According to r²SCAN, tetragonal PbCdF<sub>4</sub> in No. 141 has a volume per atom of 15.0 Å3/atom.